Computed values

When Fe2O3 (space group Ia-3) is calculated with r2SCAN+U, the energy gain of the lowest magnetic state found (collinear or noncollinear) over the trial's own order is 0.0 meV per magnetic atom, the stabilisation energy of non-collinear magnetic order at fixed crystal structure is 4.2 meV per magnetic atom, the E(lowest collinear) − E(noncollinear) is 0.0 meV per magnetic atom, the noncoplanar energy gain ΔE vs. the lowest collinear or coplanar spin arrangement is 0.0 meV per magnetic atom, the ΔE = E(FM) − E(lowest order, noncollinear included) is 126 meV per magnetic atom and the magnetisation with non-collinear order allowed is 0.00 T.

We ran r²SCAN on MnTiO3 (space group Pnma) and found that its energy gain of the lowest magnetic state found (collinear or noncollinear) over the trial's own order is 0.6 meV per magnetic atom, its stabilisation energy of non-collinear magnetic order at fixed crystal structure is 0.6 meV per magnetic atom, its ∠(Si, Sj) for the closest spins that are neither parallel nor antiparallel is 120 °, its E(lowest collinear) − E(noncollinear) is 0.6 meV per magnetic atom, its noncoplanar energy gain ΔE vs. the lowest collinear or coplanar spin arrangement is 0.0 meV per magnetic atom and its ΔE = E(FM) − E(lowest order, noncollinear included) is 34 meV per magnetic atom.